Simulation summary

Compound	Space group	Functional	Result
LaGdCu2O4	No. 164	r2SCAN shifted to the HSE06 gap	long-wavelength limit of the optical refractive index n_∞ 2.07; high-frequency dielectric constant ε_∞ 4.27; optical constant n at 589 nm 2.15; birefringence Δn at long wavelengths 0.124; birefringence value (Δn) at λ = 589 nm 0.159; reciprocal dispersive power 16
Bi2Au5F21	P-1	r2SCAN shifted to the HSE06 gap	long-wavelength limit of the optical refractive index n_∞ 1.77; high-frequency dielectric constant ε_∞ 3.12; optical constant n at 589 nm 1.81; birefringence Δn at long wavelengths 0.091; birefringence value (Δn) at λ = 589 nm 0.101; reciprocal dispersive power 24
K2ReO3	No. 193	r2SCAN shifted to the HSE06 gap	long-wavelength limit of the optical refractive index n_∞ 2.01; high-frequency dielectric constant ε_∞ 4.02; optical constant n at 589 nm 2.12; birefringence Δn at long wavelengths 0.347; birefringence value (Δn) at λ = 589 nm 0.532; reciprocal dispersive power 9.3
La2CdO4	No. 12	r2SCAN shifted to the HSE06 gap	long-wavelength limit of the optical refractive index n_∞ 1.98; high-frequency dielectric constant ε_∞ 3.91; optical constant n at 589 nm 2.02; birefringence Δn at long wavelengths 0.055; birefringence value (Δn) at λ = 589 nm 0.061; reciprocal dispersive power 30
Tl2GeIBrCl2	No. 107	r2SCAN+rVV10 shifted to the HSE06 gap	long-wavelength limit of the optical refractive index n_∞ 2.44; high-frequency dielectric constant ε_∞ 5.96; optical constant n at 589 nm 2.81; birefringence Δn at long wavelengths 0.027; birefringence value (Δn) at λ = 589 nm 0.198; photon energy at which the direct absorption coefficient reaches 1 μm⁻¹ 1.95 eV
RbCoAsCl6	No. 5	r2SCAN+U+rVV10 shifted to the HSE06 gap	long-wavelength limit of the optical refractive index n_∞ 1.89; high-frequency dielectric constant ε_∞ 3.58; optical constant n at 589 nm 1.95; birefringence Δn at long wavelengths 0.045; birefringence value (Δn) at λ = 589 nm 0.056; reciprocal dispersive power 19
NiSe2O5	No. 60	r2SCAN+U shifted to the HSE06 gap	long-wavelength limit of the optical refractive index n_∞ 2.01; high-frequency dielectric constant ε_∞ 4.03; optical constant n at 589 nm 2.06; birefringence Δn at long wavelengths 0.092; birefringence value (Δn) at λ = 589 nm 0.097; reciprocal dispersive power 27
AgSbOSe	No. 129	r2SCAN shifted to the HSE06 gap	long-wavelength limit of the optical refractive index n_∞ 3.52; high-frequency dielectric constant ε_∞ 12.4; optical constant n at 589 nm 4.19; birefringence Δn at long wavelengths 0.208; birefringence value (Δn) at λ = 589 nm 0.354; photon energy at which the direct absorption coefficient reaches 1 μm⁻¹ 1.37 eV
Ac2MnIrO8	No. 2	r2SCAN+U shifted to the HSE06 gap	long-wavelength limit of the optical refractive index n_∞ 2.66; high-frequency dielectric constant ε_∞ 7.06; optical constant n at 589 nm 2.94; birefringence Δn at long wavelengths 0.635; birefringence value (Δn) at λ = 589 nm 1.344; photon energy at which the direct absorption coefficient reaches 1 μm⁻¹ 1.12 eV
Li3Np2TiS6	No. 12	r2SCAN shifted to the HSE06 gap	long-wavelength limit of the optical refractive index n_∞ 3.05; high-frequency dielectric constant ε_∞ 9.33; optical constant n at 589 nm 2.03; birefringence Δn at long wavelengths 1.330; birefringence value (Δn) at λ = 589 nm 1.633; photon energy at which the direct absorption coefficient reaches 1 μm⁻¹ 1.28 eV
Bi2Te2Se	P21/m	r2SCAN shifted to the HSE06 gap + SOC	long-wavelength limit of the optical refractive index n_∞ 5.55; high-frequency dielectric constant ε_∞ 30.8; optical constant n at 589 nm 3.94; birefringence Δn at long wavelengths 1.603; birefringence value (Δn) at λ = 589 nm 1.409; photon energy at which the direct absorption coefficient reaches 1 μm⁻¹ 0.54 eV
K3Na(NO3)2	P-3m1	r2SCAN shifted to the HSE06 gap	long-wavelength limit of the optical refractive index n_∞ 1.57; high-frequency dielectric constant ε_∞ 2.48; optical constant n at 589 nm 1.62; birefringence Δn at long wavelengths 0.109; birefringence value (Δn) at λ = 589 nm 0.101; reciprocal dispersive power 12
LuGa(BO3)2	No. 148	r2SCAN shifted to the HSE06 gap	long-wavelength limit of the optical refractive index n_∞ 1.79; high-frequency dielectric constant ε_∞ 3.21; optical constant n at 589 nm 1.81; birefringence Δn at long wavelengths 0.061; birefringence value (Δn) at λ = 589 nm 0.064; reciprocal dispersive power 67
C17H13NO2	No. 4	r2SCAN+rVV10 shifted to the HSE06 gap	long-wavelength limit of the optical refractive index n_∞ 1.94; high-frequency dielectric constant ε_∞ 3.76; optical constant n at 589 nm 2.06; birefringence Δn at long wavelengths 0.406; birefringence value (Δn) at λ = 589 nm 0.504; reciprocal dispersive power 6.8
K2(O2)F2	No. 14	r2SCAN shifted to the HSE06 gap	long-wavelength limit of the optical refractive index n_∞ 1.36; high-frequency dielectric constant ε_∞ 1.86; optical constant n at 589 nm 1.37; birefringence Δn at long wavelengths 0.083; birefringence value (Δn) at λ = 589 nm 0.083; reciprocal dispersive power 66
Na2BaPa2O7	No. 139	r2SCAN shifted to the HSE06 gap + SOC	long-wavelength limit of the optical refractive index n_∞ 1.87; high-frequency dielectric constant ε_∞ 3.50; optical constant n at 589 nm 1.90; birefringence Δn at long wavelengths 0.039; birefringence value (Δn) at λ = 589 nm 0.039; reciprocal dispersive power 38
C24H24Cu2N6O12	No. 2	r2SCAN+rVV10 shifted to the HSE06 gap	long-wavelength limit of the optical refractive index n_∞ 1.77; high-frequency dielectric constant ε_∞ 3.12; optical constant n at 589 nm 1.80; birefringence Δn at long wavelengths 0.425; birefringence value (Δn) at λ = 589 nm 0.468; reciprocal dispersive power 28
SrV4O9	No. 85	r2SCAN+U shifted to the HSE06 gap	long-wavelength limit of the optical refractive index n_∞ 1.94; high-frequency dielectric constant ε_∞ 3.76; optical constant n at 589 nm 1.98; birefringence Δn at long wavelengths 0.250; birefringence value (Δn) at λ = 589 nm 0.261; reciprocal dispersive power 33
CuSnAsS4	No. 74	r2SCAN shifted to the HSE06 gap	long-wavelength limit of the optical refractive index n_∞ 3.37; high-frequency dielectric constant ε_∞ 11.3; optical constant n at 589 nm 4.06; birefringence Δn at long wavelengths 0.005; birefringence value (Δn) at λ = 589 nm 0.220; photon energy at which the direct absorption coefficient reaches 1 μm⁻¹ 1.51 eV
AlWO4	P21/c	r2SCAN+U shifted to the HSE06 gap	long-wavelength limit of the optical refractive index n_∞ 2.33; high-frequency dielectric constant ε_∞ 5.42; optical constant n at 589 nm 2.42; birefringence Δn at long wavelengths 0.144; birefringence value (Δn) at λ = 589 nm 0.329; photon energy at which the direct absorption coefficient reaches 1 μm⁻¹ 1.06 eV
C14H26CoO6	P-1	r2SCAN+rVV10 shifted to the HSE06 gap	long-wavelength limit of the optical refractive index n_∞ 1.62; high-frequency dielectric constant ε_∞ 2.61; optical constant n at 589 nm 1.64; birefringence Δn at long wavelengths 0.184; birefringence value (Δn) at λ = 589 nm 0.205; reciprocal dispersive power 39
RhSF	No. 156	r2SCAN+rVV10 shifted to the HSE06 gap	long-wavelength limit of the optical refractive index n_∞ 2.82; high-frequency dielectric constant ε_∞ 7.95; optical constant n at 589 nm 3.11; birefringence Δn at long wavelengths 0.782; birefringence value (Δn) at λ = 589 nm 1.020; photon energy at which the direct absorption coefficient reaches 1 μm⁻¹ 3.05 eV
Ca(SH)I	P63mc	r2SCAN shifted to the HSE06 gap + SOC	long-wavelength limit of the optical refractive index n_∞ 1.89; high-frequency dielectric constant ε_∞ 3.59; optical constant n at 589 nm 1.94; birefringence Δn at long wavelengths 0.004; birefringence value (Δn) at λ = 589 nm 0.009; reciprocal dispersive power 26
SrCaCu2H6	C2/c	r2SCAN shifted to the HSE06 gap	long-wavelength limit of the optical refractive index n_∞ 2.25; high-frequency dielectric constant ε_∞ 5.06; optical constant n at 589 nm 2.48; birefringence Δn at long wavelengths 0.154; birefringence value (Δn) at λ = 589 nm 0.324; photon energy at which the direct absorption coefficient reaches 1 μm⁻¹ 2.23 eV